First-principles data

When the Cu_{Pb} defect in rock-salt lead monoselenide is calculated with HSE06, the distance between Cu and its nearest neighbor Se in the -1 charge state is 2.42 Å and the off-center displacement of Cu (charge state -1) is 1.36 Å.
We ran DD-RSH-CAM on the Cu_{Mg} defect in ordered Mg₀.₅Zn₀.₅Se in P-4m2 (an ordered alloy) and found that its distance between Cu and its nearest neighbor Se in the +2 charge state is 2.35 Å, its off-center displacement of Cu (charge state +2) is 0.55 Å, its distance between Cu and its nearest neighbor Se in the 0 charge state is 2.45 Å, its off-center displacement of Cu (charge state 0) is 0.02 Å, its distance between Cu and its nearest neighbor Se in the -1 charge state is 2.47 Å and its off-center displacement of Cu (charge state -1) is 0.01 Å.